Calculations on Sr4GaCN5 (P2_1/c, monoclinic) with r2SCAN yield a magnetic moment of 0.00 Bohr magnetons per atom.
With HSE06, we obtain for PdBe4O5 (P4_2/mmc, tetragonal) a calculated E_g^dir of 2.21 eV.
Calculations on GeOSe (Cmc2_1, orthorhombic) with HSE06 yield a calculated E_g^dir of 3.22 eV.
With r²SCAN+rVV10, we obtain for CrTlS2 (R-3m, rhombohedral) a crystallographic density D_x of 6.53 g cm⁻³, an E_compound − E_competing phases of 9 meV atom⁻¹, a cohesive energy E_c of 3.91 eV per atom and a total DOS at the Fermi energy of 0.03 per eV per atom.